α-cristobalite SiO2(101) with 4.9 single silanols per nm², C atom (in a molecule with no bond to the surface; bonded to 3 H and C; one of 3 alike) of intact adsorbed tBuOH, coverage 0.61 per nm²
functional: HSE06 ΔSCF on r2SCAN+rVV10 geometries
remark: its lab check passed, but had no case like this
BE(C 1s) relative to E_vac of the surface prior to adsorption (single-line experimental calibration): 290.64 eV

gaseous SiOF(OH), name: fluoro(hydroxo)oxosilicon
functional: G0W0@ωB97X-D3(BJ)//ωB97X-D3(BJ)
electron binding energy of occupied level 7, numbered downward from the highest with degenerate levels taken together: 17.5 eV
electron binding energy of occupied level 8, numbered downward from the highest with degenerate levels taken together: 18.9 eV

a-In-Sn-Zn-O (In:Sn:Zn = 4:1:1) containing an H_i defect, 150-atom sample no. 5
functional: HSE06 (relaxed in HSE06) + transition-state theory with r2SCAN prefactors
remark: a learned potential made the glass; the activation energy is too high, to judge by measurements on In-Ga-Zn oxides
Arrhenius E_a of defect diffusivity D, charge +1, 100–400 °C: 1.23 eV
log10 of the diffusion pre-exponential factor D_0 in cm²/s, charge state +1, 100 to 400 °C: -1.1

CuAu-ordered GaAlAs2 (space group P-4m2), Pd on Al's site, an ordered alloy
functional: r²SCAN
Bader charge on Pd for defect charge state q = -2: -0.19 e

oxygen vacancy in amorphous indium–gallium–zinc oxide (In:Ga:Zn atomic ratio 3:2:1)
functional: HISS
remark: a learned potential made the glass; not checked against measurements
σ(E_m) for long-range migration from the deepest site, over samples, q = +2: 0.24 eV

C-type yttria, Sb_Y, on the Y site with 6 O neighbours at a mean 2.28 Å, net spin 1 μB at charge -1 and 0 μB at charge -2
functional: HSE06
remark: one charge is never the lowest (negative U); the host also self-traps holes; such values missed their lab check
full width at half maximum of the emission band at 0 K for hole capture at charge -2: 0.46 eV

Co (space group P63/mmc), step along [-12-10] (that of faces tilted towards (0001)) on the (10-11) surface, unreconstructed, terrace ending in a close pair of planes, one layer high, from the vicinal (30-34) surface with terraces 14.5 Å wide, second lowest-energy edge termination in PBEsol, whose least coordinated atom is Co with 7 neighbours
functional: r2SCAN+rVV10 on rescaled PBEsol geometries
remark: such dipoles came out smaller than the few measured ones
step dipole per period along the edge (positive values lower the work function): 0.076 D

N on Si's site near the interface of SiO2 on Si0.75Ge0.25(001) strained to Si, 3.8 Å into the Si0.75Ge0.25 from interface 1
functional: r²SCAN
remark: one site in one model; one charge is only metastable; the same calculation in HSE06 missed its lab check
energy of the +1/0 transition level relative to the valence-band edge of Si0.75Ge0.25: -0.48 eV

Ru2Al3 (space group I4/mmm), S trapped at a vacancy of Ru, S next to 4 Ru and 5 Al, one Al atom moved from its own site to a site of Ru
functional: RPBE on rescaled r2SCAN geometries
remark: not checked against measurements
ZPE-uncorrected E_bind(S_i–vacancy) with attraction taken as positive: 2.93 eV
vacancy trap binding energy for the sulfur interstitial (attraction positive, r2SCAN ZPVE included): 2.95 eV

a free-standing (101) film of 6 cation layers cut from anatase (I41/amd) TiO2, 2×1 cell, bare, doped with 1 La for Ti and 1 interstitial H per 39 Å² cell, dopants in the second cation layer
functional: LDA on r2SCAN+rVV10 geometries
remark: not checked against measurements
solution energy (taking up hexagonal La2O3 and H2O and giving off rutile TiO2): 1.124 eV per La
doping-induced change in the vacuum level difference (dopant-side surface minus opposite surface): -0.15 eV

CF3C(O)CO on Ir(100)
functional: rev-vdW-DF2
remark: this method missed its lab check
formation energy relative to H2O(g), CH4(g), HF(g) and H2(g): 5.23 eV

gaseous WO(NEt2)2, name: bis(diethylamido)oxotungsten
functional: ωB97M-V//ωB97X-D3(BJ)
remark: not checked against measurements
electron affinity (adiabatic): 0.34 eV

interface model of monoclinic HfO2(001) on a-SiO2, Hf atom (bonded to 5 O at 1.95 to 2.12 Å; 2.1 Å from the defect's centre; 1.7 Å into the monoclinic HfO2 from the interface) at an O vacancy (charge +2; 0.8 Å into the monoclinic HfO2 from the interface) in a stack
functional: HSE06
remark: one small model of the interface
ground-state Hf partial charge from intrinsic atomic orbitals: 1.56 e

HfZrO4 (space group Pc), C on O's site next to F on O's site, polar orthorhombic phase, Hf and Zr in alternate (001) planes, charge 0, spin 1/2, on the O site with 1 Hf and 2 Zr at a mean 2.11 Å and the O site with 2 Hf and 2 Zr at a mean 2.19 Å, about C1 symmetry, nucleus: F with 2 Zr at 2.20 to 2.28 Å, 1 Hf at 2.26 Å and 1 O at 2.44 Å, part of the defect, 2.82 Å from the atom with the most spin
functional: r2SCAN on HSE06 geometries
remark: this charge is never the stable one; in a test radical the isotropic part was over 25% off the all-electron value
¹⁹F isotropic hyperfine interaction A_iso: -5.39 MHz
¹⁹F axial hyperfine parameter (A∥ − a_iso)/2: 2.70 MHz

Al(CH3)3* → Al(CH3)2* + CH3* on PF3-precovered (2.9 nm⁻²) Al/Ir-terminated IrAl(110), 1.02 nm² cell
functional: RPBE//rev-vdW-DF2
remark: a bond is so stretched that an adsorbate may be little more than its pieces; no saddle, as the path falls straight to the products
energy at the proposed path's maximum minus that of the non-interacting adsorbed products: 1.09 eV

rhodium aluminide (space group Pm-3m), Cd_Rh
functional: r²SCAN
remark: not checked against measurements; may not be converged with the cell's size
Cd impurity formation energy, referenced to bulk Cd and bulk Rh: 3.94 eV

Sc in place of one Rh atom 2.2 Å below the Rh(111) surface
functional: rev-vdW-DF2
remark: this method missed its lab check on pure metals
E_sub (Sc replacing Rh, solid Sc and Rh as references): -2.51 eV
energy of segregation from the corresponding site 4.3 Å deep to this site (negative if favorable): -0.52 eV

(01-12) facet of InF3, reaction In* + 3 F* + 2 H2O(g) → In vacancy + InF(OH)2(g) + 2 HF(g) at a top In atom (originally bonded to 6 F), 1.17 nm² cell
functional: ωB97M-V//r2SCAN+rVV10
remark: r2SCAN+rVV10 missed its lab check on which materials etch
overall reaction energy, normalized per atom removed: 5.39 eV

non-crystalline In-Ga oxide of metal composition In:Ga = 1:2, O atom (neighbours Ga at 1.86 Å (which has 5 O), Ga at 1.90 Å (5 O), In at 2.09 Å (5 O)), defect-free, quenched sample 8, 1 eV broadening, energy scale calibrated to ZnO's measured peak
functional: r2SCAN with half a core hole
remark: not checked against measurements; a learned potential made the glass
peak absorption cross section at the oxygen K edge (1st peak out of 5): 0.99 Mb
oxygen K-edge photoabsorption cross section at peak 2 of 5: 0.90 Mb
σ_abs at the 3rd of 5 O K-edge peaks: 0.91 Mb
σ_peak (O K-edge, peak 4 of 5): 0.64 Mb
σ_peak (O K-edge, peak 5 of 5): 0.56 Mb

breaking of the Si-N bond by H2F3⁻(aq) in SiN_x modeled as the cluster Si(NH2)(OH)2-NH2, 3 further explicit waters, etchant at 1 mol/L, associative path
functional: PBE0-D3(BJ)/SMD//B3LYP-D4
remark: this method missed its lab check; ωB97M-V's Si-N barriers are far below those from measured etch rates
overall free-energy barrier ΔG‡ (25 °C, largest climb from the reactants or any earlier minimum): 37.9 kJ mol⁻¹
log10 of the per-bond transition state theory rate in s⁻¹ at 25 °C in 1 M etchant: 6.2

aluminum nitride (space group F-43m), (110) cleavage, cut between atomic planes 1.54 Å apart, with Al and N outermost on both sides
functional: r²SCAN
remark: on a k-mesh that may miss the band edges
calculated E_g (rigid opening δ = 0.15 Å): 3.82 eV
calculated E_g (rigid opening δ = 0.3 Å): 3.71 eV
calculated E_g (rigid opening δ = 0.45 Å): 3.62 eV
calculated E_g (rigid opening δ = 0.52 Å): 3.58 eV
calculated E_g (rigid opening δ = 0.6 Å): 3.54 eV
calculated E_g (rigid opening δ = 0.8 Å): 3.44 eV

wurtzite gallium(III) nitride (space group P63mc), Mn_Ga-P_N pair, charge +1, Cs but nearly C3v symmetry, local vibrational mode: the 2nd highest of 3, in a phonon gap
functional: RPBE at r2SCAN's lattice
remark: its lab check passed, but had no case like this
vibrational frequency in the harmonic approximation: 426 cm^-1

InGaZnO4 quenched into the amorphous state at 3 K ps⁻¹, Ga atom (bonded to 5 O at 1.85 to 2.03 Å) (the higher in coupling of 2 such), defect-free, quenched sample 6
functional: r²SCAN
remark: such values missed their lab check; a learned potential made the glass; the sign means little, as η is near 1
⁷¹Ga QCC (C_Q): -16.1 MHz
asymmetry parameter of the nuclear quadrupole interaction: 0.98

V_O with added N near the a-SiO2/a-InGaZnO4 interface, 1.2 Å into the amorphous InGaZnO4 from interface 2
functional: HSE06
remark: one site in one model; the defect moves or rebonds away from this site; includes a wider rearrangement of the stack; an unsure charge correction; this method missed its lab check
defect level (+5/+4) above E_V of a-InGaZnO4: 1.37 eV